DFT results

Task: estimate the LDA result for InAl2B2As5 in R3m.
Answer: cell volume per atom 19.6 Å^3/atom

Task: estimate the r²SCAN result for Ca2SnS3 in C2/c (on the lattice of Sr2SnS3).
Answer: orientationally averaged electronic relative permittivity εr,∞ 6.162 and n_avg (long-wavelength limit, mean over directions) 2.482

Q: What does r²SCAN give for Ca5P8 in C2/m?
A: The average distance between each P atom and its closest neighbour is 2.161 Å.

Q: What does r²SCAN give for In2O3 in Pbcn (ε_biax = +4.5% in the (001) plane, all other strains zero) (remark: doubtful)?
A: The orientationally averaged electronic relative permittivity εr,∞ is 5.234 and the n_avg (long-wavelength limit, mean over directions) is 2.288.
In experiments on unstrained In2O3 (Ia-3), the electronic permittivity is 3.95 and the refractive index is 2.1.

Task: estimate the r²SCAN result for KSrRhH6 in F-43m.
Answer: cell volume per atom 12.8 Å^3/atom

Q: What does MACE-MPA-0 (machine-learned potential) give for Sc2CdO4 in R3m?
A: The wavenumber of the lowest-lying optical phonon at the Brillouin zone centre (negative if imaginary) is 64.65 cm^-1.

Q: What does mBEEF give for Ru2NiAl3 in P-3m1 (P = 2.5 GPa)?
A: The N(E) within ~0.2 eV of EF is 0.215 states/eV per atom.

Task: estimate the LAK result for ScAlN2 in R-3m (P = 4 GPa).
Answer: cell volume per atom 9.8 Å^3/atom